orthorhombic LaRhGe2 (lanthanum rhodium germanide) (#63), (131) surface | learned potential, on a structure that it relaxed and DFT didn't | C adsorption energy from a machine-learned potential (structure relaxed with the same potential) 2.64 eV | adsorption energy E_ads of CH3 (structure optimized and energy computed with a machine-learning interatomic potential) 0.51 eV | adsorption energy difference E_ads(C) − E_ads(CH3) from MLIP relaxations 2.13 eV
cubic Ta-Ir-Sn compound TaIrSn(110) slab (#216) | PET-MAD, on a structure that it relaxed and DFT didn't | C adsorption energy from a machine-learned potential (structure relaxed with the same potential) 1.93 eV | O adsorption energy from a machine-learned potential (structure relaxed with the same potential) -2.34 eV | ΔE_ads(C*) − ΔE_ads(O*) (MLFF energies, MLFF-optimised structures) 4.28 eV
orthorhombic La-Ir-Ga compound LaIrGa(210) slab (#62) | learned potential, on a structure that it relaxed and DFT didn't | C adsorption energy from a machine-learned potential (structure relaxed with the same potential) 2.30 eV | O adsorption energy from a machine-learned potential (structure relaxed with the same potential) -0.97 eV | ΔE_ads(C*) − ΔE_ads(O*) (MLFF energies, MLFF-optimised structures) 3.27 eV
D022 TaPd3 (I4/mmm), (112) surface | learned potential, on a structure that it relaxed and DFT didn't | C adsorption energy from a machine-learned potential (structure relaxed with the same potential) 2.76 eV | adsorption energy E_ads of CH3 (structure optimized and energy computed with a machine-learning interatomic potential) 0.03 eV | adsorption energy difference E_ads(C) − E_ads(CH3) from MLIP relaxations 2.73 eV
hexagonal Pt-In-Sn compound Pt2InSn(10-10) slab (#187) | PET-MAD, on a structure that it relaxed and DFT didn't | C adsorption energy from a machine-learned potential (structure relaxed with the same potential) 3.92 eV | adsorption energy E_ads of CH3 (structure optimized and energy computed with a machine-learning interatomic potential) 0.41 eV | adsorption energy difference E_ads(C) − E_ads(CH3) from MLIP relaxations 3.51 eV
tetragonal ErNi2Ge2 (erbium nickel germanide) (#139), (103) surface | PET-MAD, on a structure that it relaxed and DFT didn't | C adsorption energy from a machine-learned potential (structure relaxed with the same potential) 2.75 eV | adsorption energy E_ads of CH3 (structure optimized and energy computed with a machine-learning interatomic potential) 0.51 eV | adsorption energy difference E_ads(C) − E_ads(CH3) from MLIP relaxations 2.25 eV
tetragonal LaIrZnAs2 (lanthanum iridium zinc arsenide) (#129), (001) surface | learned potential, on a structure that it relaxed and DFT didn't | C adsorption energy from a machine-learned potential (structure relaxed with the same potential) 4.63 eV | adsorption energy E_ads of CH3 (structure optimized and energy computed with a machine-learning interatomic potential) 0.82 eV | adsorption energy difference E_ads(C) − E_ads(CH3) from MLIP relaxations 3.80 eV
monoclinic Ni7AlSb2 (nickel aluminum antimonide) (#12), (311) surface | learned potential, on a structure that it relaxed and DFT didn't | C adsorption energy from a machine-learned potential (structure relaxed with the same potential) 1.86 eV | O adsorption energy from a machine-learned potential (structure relaxed with the same potential) -0.37 eV | ΔE_ads(C*) − ΔE_ads(O*) (MLFF energies, MLFF-optimised structures) 2.23 eV